Computed values

## SrNiSi2 (strontium nickel silicide) [No. 160], (11-20) facet, 9.7 Å thick layer
optB86b-vdW results
remark: doubtful: it includes the strain energy of another functional's geometry
E_surf: 1.0 J/m²

## TiMnAl2 intermetallic [No. 123], (110) facet, 3.9 Å thick layer
r²SCAN results
E_surf: 1.7 J/m²